Calculated properties

bare ruthenium (0001) substrate, band of the antisymmetric stretch of H bonded to Ru and Si (mixed with the symmetric stretch of H bonded to Ru and Si; 2 modes per cell) at the reacting site after the step SiH3(NiPr2) → SiH3* + NiPr2*, in-plane cell area of 1.0 nm²
functional: r2SCAN+rVV10
remark: such values missed their lab check in r2SCAN+rVV10; the product may have lower forms
intensity-weighted mean harmonic frequency: 923 cm⁻¹
vibrational wavenumber in the harmonic approximation with hydrogen exchanged for deuterium: 662 cm⁻¹

α-Al2O3(0001) surface without adsorbates, band of the antisymmetric deformation of CH3 bonded to Si (mixed with the umbrella of CH3 bonded to N; antisymmetric deformation of CH3 bonded to N; 5 modes per cell) at the reacting site after the step SiMe2(NMe2)2 → SiMe2(NMe2)* + NMe2*, in-plane cell area of 1.4 nm²
functional: rev-vdW-DF2
remark: such values missed their lab check in r2SCAN+rVV10; other bonds also changed, which the equation doesn't show; the product may have lower forms
intensity-weighted mean harmonic frequency: 1407 cm⁻¹

hydroxyl-terminated monoclinic HfO2(-111) with 2.3 terminal and 2.3 bridged OH per nm², band of the bend of OH bonded to Hf (one mode per cell) at the reacting site before the step O-H* + AlMe3 → O-AlMe2* + CH4, in-plane cell area of 1.3 nm²
functional: GGA-PBEsol
remark: such values missed their lab check in r2SCAN+rVV10
ω_harm: 685 cm⁻¹

α-cristobalite SiO2(101) with 4.9 single silanols per nm², band of the symmetric C-H stretch of CH3 bonded to Si (3 modes per cell) at the reacting site after the step O-H* + SiMe3(NMe2) → O-SiMe3* + HNMe2, 1.6 nm² cell
functional: rev-vdW-DF2
remark: such values missed their lab check in r2SCAN+rVV10; the product may have lower forms
intensity-weighted mean harmonic frequency: 2928 cm⁻¹

clean Si(001)-2×1, band of the twist of BH2 bonded to Si and Sn (mixed with the bend of SiH bonded to B, two Si and Sn; one mode per cell) at the reacting site after the step BH3(g) → BH2* + H* (at the two atoms of one dimer (bare Si and bare Sn)), 2.4 nm² cell
functional: GGA-PBEsol
remark: the product may have lower forms
ω_harm: 633 cm⁻¹

β-Si3N4(0001) surface terminated with 6.0 NH2 and 6.0 NH per nm², band of the N-H stretch of weakly hydrogen-bonded NH2 bonded to Hf and Si (the lower in wavenumber of 2 such; one mode per cell) at the reacting site after the step N-H* + HfBr4 → N-HfBr3* + HBr, in-plane cell area of 1.5 nm²
functional: GGA-PBEsol
remark: such values missed their lab check in r2SCAN+rVV10; the product may have lower forms
ω_harm: 3182 cm⁻¹

wurtzite gallium nitride, beryllium dopant on a gallium site neighboring fluorine at an interstitial site, charge -1, Cs symmetry, local vibrational mode: the highest of 7, shared by the defect's Be and F
functional: r²SCAN
harmonic vibrational wavenumber: 813 cm⁻¹
ν̃_harm (¹⁴N → ¹⁵N at an N 2.07 Å from the defect F): 812 cm⁻¹

cubic calcium fluoride, oxygen dopant on a fluorine site neighboring a missing fluorine atom, charge -1, C2v symmetry, local vibrational mode: the highest of 3
functional: RPBE at r2SCAN's lattice
harmonic vibrational wavenumber: 483 cm⁻¹